Calculated properties

[AM05] MoPt5 [P-62m]: density of states within about 0.2 eV of the Fermi level = 1.204 states/eV per atom
[rVV10] CsNa2Bi [Pmmn, no. 59], under uniaxial strain of -1.5% in the [010] direction: density of states within about 0.2 eV of the Fermi level = 0.163 states/eV per atom, energy relative to the unstrained cell = 0.299 meV/atom, uniaxial stress, positive in tension = -0.114 GPa
[BEEF-vdW] Ga4Se3S2 [C2/m]: density of states within about 0.2 eV of the Fermi level = 0.215 states/eV per atom
[vdW-DF-C09] NbIn2 [P4/mmm, no. 123]: density of states within about 0.2 eV of the Fermi level = 0.375 states/eV per atom, mean Fermi velocity = 5.804 10⁵ m/s, Drude plasma energy (mean over directions) = 4.252 eV, Drude plasma energy (in the basal plane) = 4.926 eV, Drude plasma energy (along c) = 2.388 eV, resistivity times mean free path, ρλ (mean over directions) = 18.34 10⁻¹⁶ Ω m²
[r2SCAN+SOC] NbPt [Amm2, no. 38], under uniaxial strain of -0.5% in the [001] direction: density of states within about 0.2 eV of the Fermi level = 0.889 states/eV per atom
[BEEF-vdW] Hf2SnS4TeSe [Cm, no. 8], +2.25% [100]/[010] shear strain: density of states within about 0.2 eV of the Fermi level = 0.225 states/eV per atom, shear stress = 0.173 GPa
[HSE06] TiAuZnAl [Pmmm, no. 47]: density of states within about 0.2 eV of the Fermi level = 0.422 states/eV per atom, mean Fermi velocity = 5.688 10⁵ m/s, shear modulus (Hill average) = 61.55 GPa, Young's modulus (Hill average) = 159.5 GPa, Poisson's ratio (Hill average) = 0.295, longitudinal speed of sound in a polycrystal = 4.873 km/s
[HSE06] Mg5Pd [P4/mmm, no. 123]: density of states within about 0.2 eV of the Fermi level = 0.276 states/eV per atom
[HSE06] Sc2PdAg [Fm-3m, no. 225]: density of states within about 0.2 eV of the Fermi level = 0.577 states/eV per atom, mean Fermi velocity = 6.614 10⁵ m/s
[r2SCAN] Y2AsTe [R-3m], on the lattice of Y2PTe: density of states within about 0.2 eV of the Fermi level = 0.351 states/eV per atom, mean Fermi velocity = 6.546 10⁵ m/s, Drude plasma energy (mean over directions) = 4.163 eV, Drude plasma energy (in the basal plane) = 4.588 eV, Drude plasma energy (along c) = 3.143 eV, resistivity times mean free path, ρλ (mean over directions) = 19.80 10⁻¹⁶ Ω m²
[PBEsol] Sr4PtPd [C2/m, no. 12], with the lattice vectors of Ba4PtPd: density of states within about 0.2 eV of the Fermi level = 0.416 states/eV per atom
[HSE06] Zr6WPt [I4/mmm, no. 139], under an applied pressure of 4.5 GPa: density of states within about 0.2 eV of the Fermi level = 0.735 states/eV per atom
[PBEsol] PbO2 [I41/amd], +1.5% biaxial strain in the (100) plane: density of states within about 0.2 eV of the Fermi level = 0.642 states/eV per atom, energy relative to the unstrained cell = 4.191 meV/atom, mean in-plane stress, positive in tension = 2.624 GPa
[BEEF-vdW] HfReSi [P-62m, no. 189], with the lattice vectors of TaReSi: density of states within about 0.2 eV of the Fermi level = 0.258 states/eV per atom
[HSE06] Ti3Co2In3 [P-62m]: density of states within about 0.2 eV of the Fermi level = 0.203 states/eV per atom
[HISS] Au2CrO2 [P-3m1], +1% biaxial strain in the (0001) plane (remark: doubtful): density of states within about 0.2 eV of the Fermi level = 0.150 states/eV per atom
[M06-SX] Ni2In3 [P-3m1, no. 164]: density of states within about 0.2 eV of the Fermi level = 0.238 states/eV per atom
[HSE12+SOC] NiAl2 [Fm-3m, no. 225]: density of states within about 0.2 eV of the Fermi level = 0.320 states/eV per atom, mean Fermi velocity = 12.25 10⁵ m/s
[PBEsol] Hf3NbCN3 [Amm2, no. 38]: density of states within about 0.2 eV of the Fermi level = 0.312 states/eV per atom
[HSE12] Ta3Mo2Co [P4/mmm, no. 123]: density of states within about 0.2 eV of the Fermi level = 0.499 states/eV per atom
[HSE06] Pd7Ga [Fm-3m, no. 225], with the lattice vectors of Pd7Sn: density of states within about 0.2 eV of the Fermi level = 1.002 states/eV per atom
[r2SCAN] Mg2Sc2Ni [I4/mmm, no. 139]: density of states within about 0.2 eV of the Fermi level = 0.503 states/eV per atom
[rev-vdW-DF2] MnAsS4 [C2/m, no. 12]: density of states within about 0.2 eV of the Fermi level = 0.195 states/eV per atom, spin polarisation near the Fermi level = -27.43 %, largest spin moment on one atom = 2.360 μB
[OFR2] Ta5Mo2 [I4/mmm, no. 139]: density of states within about 0.2 eV of the Fermi level = 1.010 states/eV per atom
[LDA] Ca2PbSb2 [Immm, no. 71]: density of states within about 0.2 eV of the Fermi level = 0.363 states/eV per atom, shear modulus (Hill average) = 25.14 GPa, Young's modulus (Hill average) = 64.03 GPa, Poisson's ratio (Hill average) = 0.274, longitudinal speed of sound in a polycrystal = 3.598 km/s, transverse speed of sound in a polycrystal = 2.009 km/s
[r2SCAN] CoPdAu2In [P3m1, no. 156] (remark: not the ground state): density of states within about 0.2 eV of the Fermi level = 0.477 states/eV per atom, spin polarisation near the Fermi level = -27.87 %, largest spin moment on one atom = 2.125 μB
[vdW-DF-cx] YHfB4 [Immm, no. 71]: density of states within about 0.2 eV of the Fermi level = 0.206 states/eV per atom
[SCAN] β″-MgAl3, with the lattice vectors of MgGa3: density of states within about 0.2 eV of the Fermi level = 0.323 states/eV per atom
[HSE06] NbRuNiAl [I-4m2, no. 119], under an applied pressure of 2 GPa: density of states within about 0.2 eV of the Fermi level = 0.108 states/eV per atom
[SOGGA] YFe2Ga2C [P4/mmm, no. 123]: density of states within about 0.2 eV of the Fermi level = 0.623 states/eV per atom
[rev-vdW-DF2] Nb5Cu [Cmmm, no. 65], with the lattice vectors of V5Cu: density of states within about 0.2 eV of the Fermi level = 0.772 states/eV per atom
[HSE06] MgZn2Al3 [Cmmm, no. 65]: density of states within about 0.2 eV of the Fermi level = 0.316 states/eV per atom, shear modulus (Hill average) = 25.40 GPa, Young's modulus (Hill average) = 67.89 GPa, Poisson's ratio (Hill average) = 0.336, longitudinal speed of sound in a polycrystal = 5.162 km/s, transverse speed of sound in a polycrystal = 2.563 km/s